First-principles data

Formula, Space group, Method, Mean density of states in a window of roughly ±0.4 eV centred on E_F [states/eV per atom]
Nb4ZrSe9Te, P3m1, vdW-DF-cx, 0.512
YNi4B, P6/mmm, PBEsol, 0.588